We ran hybrid DFT (HSE06) on the (010) surface of RuSeTe in P21/c (12.3 Å film) and found that its electron affinity is 4.30 eV.
When FeNi4Al3 in Cmmm is calculated with hybrid DFT (HSE06) (remark: not the ground state; doubtful: it includes the strain energy of another functional's geometry), the mixing enthalpy with respect to Cmmm Fe5Al3 and Cmmm Ni5Al3 is -98.26 meV/atom.
When NbVMo2F12 in I4/mmm is calculated with DFT (PBEsol) (remark: not the ground state; doubtful: two programs disagree under PBEsol), the net magnetic moment μ is 0.44 Bohr magnetons per atom.
We ran DFT (PBEsol) on UFe2P2 in I4/mmm and found that its atomic volume is 13.0 A^3/atom.
We ran HSEsol on W2Ru3Ir3 in Pm and found that its DOS within ~0.4 eV of EF is 0.328 states/eV per atom.
When Ge3Si4C3 in Cm is calculated with HSE12, the DOS within ~0.4 eV of EF is 0.070 states/eV per atom.
When the (001) surface of Zr2ZnC in Cmcm (6.8 Å film) is calculated with DFT (r2SCAN), the surface energy σ is 1.71 J/m2.
When In5Al2N2P5 in Imm2 is calculated with N12-SX, the calculated maximum bandgap in the neighbourhood of the Fermi energy is 0.667 eV and the calculated gap between the highest occupied and lowest unoccupied levels is 0.667 eV.
We ran MACE-MPA-0 (machine-learned potential) on face-centered cubic actinium and found that its VRH shear modulus G is 20.17 GPa, its Hill Young's modulus EH is 50.14 GPa, its elastic constant C11 is 54.48 GPa, its elastic constant C12 is 21.49 GPa, its elastic constant C44 is 23.08 GPa and its Voigt-Reuss-Hill Poisson ratio ν_VRH is 0.243.
When the La3Ni (100) surface in Pnma (10.5 Å film) is calculated with OFR2 (remark: doubtful: it includes the strain energy of another functional's geometry), the surface energy σ is 0.94 J/m2.
When NbMo3Ir6Co6 in Imm2 is calculated with DFT (r2SCAN), the net magnetic moment μ is 0.46 Bohr magnetons per atom.
We ran DFT (r2SCAN) on Fe substituting for Co in L12 TiCo3 in Pm-3m (1 in 24) (remark: doubtful: the k-mesh, or the interpolation on it, may be too coarse) and found that its net spin magnetic moment per cell is 24.12 μ_B.
When a S_I center in a sheet of strontium hydride iodide (1 in 8) is calculated with hybrid DFT (HSE06), the calculated maximum bandgap in the neighbourhood of the Fermi energy is 3.261 eV, the calculated gap between the highest occupied and lowest unoccupied levels is 1.625 eV and the net spin magnetic moment per cell is 1 μ_B.
When a neutral H_i center in LiCaUF8 in I-4 (33-atom cell, from the pure elements) is calculated with SevenNet-0 (machine-learned potential), the formation energy E_f is -0.12 eV.
When Ti3Ir2CuGaAl2 in Amm2 is calculated with r²SCAN+SOC, the DOS within ~0.2 eV of EF is 0.424 states/eV per atom.
We ran mBEEF on Sc6AlN7 in C2/m and found that its calculated VBM–CBM gap is 0.71 eV.